Simulation summary

- HfNbO4 (space group Pc): SevenNet-l3i5 (machine-learned potential) lowest optical phonon at the zone centre (negative if imaginary) 82.44 cm⁻¹
- ordered Hg0.5Mg0.5S (space group P3m1): LDA lowest optical phonon at the zone centre (negative if imaginary) 34.02 cm⁻¹